{"compound": "VCr2", "space_group": "I4/mmm", "system": "(001) surface, 12.9 Å film", "method": "r2SCAN meta-GGA", "remark": "doubtful", "surface energy [J/m²]": 2.45}
{"compound": "InSb3SeSTe4", "space_group": "#6", "method": "r2SCAN+D3(BJ)", "volume [Å³ per atom]": 30.2}
{"compound": "Sc2MoGa5", "space_group": "#107", "system": "Y(Sc), 1/8 substitution", "method": "DFT (PBEsol)", "substitution energy [eV]": 0.25}
{"compound": "Al2CS (110)", "space_group": "#122", "system": "slab thickness = 8.9 Å", "method": "DFT (PBEsol)", "surface energy [J/m²]": 1.61}